formula, system, method, remark, result
bare TiN(100), "reaction MoOCl4 → MoOCl3* + Cl* at a full inhibitor layer of acetylacetone (enol) (bound by Hacac → C5H7O2* + ½ H2; 3.4 per nm²), 1.78 nm² cell", r2SCAN+rVV10, "not checked against measurements; its electronic state is in doubt; the adsorbed precursor is ionized, so this holds only at about one per cell", "ETS − EIS, with the adsorbed state as initial state (IS) 1.61 eV"
dimerized Si(100)-(2×1) surface saturated with one H atom per dimer atom, "reaction MoO2Cl2 → MoO2Cl* + Cl* (opening one of the surface's Si-Si bonds), 1.18 nm² supercell", HSE06-D3(BJ)//r2SCAN+rVV10, "r2SCAN+rVV10 missed its lab check on barriers; a lower path may exist; a lower, reacted state exists; a spin crossing wasn't calculated; other bonds change too", "ETS − EIS, with the adsorbed state as initial state (IS) 1.16 eV"
"Si0.5Ge0.5(100)-(2×1) surface, each dimer atom capped by one H", "etch step (*Si)2GeF2 + HF(g) → (*Si)GeF3 + *SiH (HF breaking the Ge-Si back bond; once the site has reacted with 1 HF), four-coordinate germanium site, initial bond distances 1.74 and 1.76 Å to fluorine, 2.39 and 2.39 Å to silicon, 1.22 nm² cell", ωB97M-V//r2SCAN+rVV10 with a CCSD(T) cluster correction, r2SCAN+rVV10 missed its lab check on barriers; one random arrangement of the alloy, "forward activation barrier starting from the adsorbed reactant 2.34 eV; relative energy of the transition state, with the separated reactants as zero 1.93 eV; Eb,rev 2.19 eV"
amorphous SiO2 surface bearing 4.1 OH groups per nm², "reaction O-H* + Ru(PhEt)(Et-chd) → O-Ru(PhEt)(Et-chd·H)* (Ru(PhEt)(Et-chd) = (1-ethyl-1,4-cyclohexadiene)(ethylbenzene)ruthenium), 1.45 nm² supercell", r2SCAN+rVV10, "this method missed its lab check on barriers; a higher saddle may lie on the way; a lower path may exist; an approximate top, which may be no true saddle; one patch of a glass that a learned potential made; the adsorbed and transition states count from slightly different forms of the surface; the slab has a lower form", "ETS − EIS, with the adsorbed state as initial state (IS) 0.47 eV"
"amorphous Si2N2O with 1.7 NH2, 3.4 OH and 3.4 NH per nm²", "reaction N-H* + Si3H8 → N-SiH(SiH3)2* + H2, 1.18 nm² cell", HSE06-D3(BJ)//r2SCAN+rVV10, r2SCAN+rVV10 missed its lab check on barriers; its edge-sharing tetrahedra may be unusually reactive; one patch of a glass that a learned potential made; the slab has a lower form, "ETS − EIS, with the adsorbed state as initial state (IS) 1.66 eV; transition-state level, with the zero of energy at the separated reactants 0.93 eV"
W(110) (clean surface), "reaction hexyne → C6H9* + H* (by C-H scission; hexyne = 3-hexyne), 1.13 nm² supercell", rev-vdW-DF2//r2SCAN+rVV10, r2SCAN+rVV10 missed its lab check on barriers, "ETS − EIS, with the adsorbed state as initial state (IS) 0.49 eV; transition-state level, with the zero of energy at the separated reactants -3.99 eV"
amorphous Si3N4 with 4.3 NH2 and 4.3 NH per nm², "reaction MeSH → SMe* + H* (by S-H scission, opening one of the surface's Si-N bonds; MeSH = methanethiol), 1.16 nm² cell", rev-vdW-DF2//r2SCAN+rVV10, r2SCAN+rVV10 missed its lab check on barriers; its edge-sharing tetrahedra may be unusually reactive; one patch of a glass that a learned potential made; the slab has a lower form, "ETS − EIS, with the adsorbed state as initial state (IS) 0.67 eV; transition-state level, with the zero of energy at the separated reactants 0.09 eV"
clean GaAs(110) surface, "reaction Al(CH3)3(g) → Al(CH3)2* + CH3* (dissociative adsorption; Al(CH3)2 goes to the As atom and CH3 to the Ga atom) at two bonded surface atoms (bare Ga and bare As), 1.35 nm² surface cell", r2SCAN+rVV10, this method missed its lab check on barriers, "surface reaction barrier from the adsorbed reactant, E_act 0.25 eV; ΔE‡ measured from the infinitely separated reactants -0.98 eV; energy barrier of the reverse step 0.33 eV"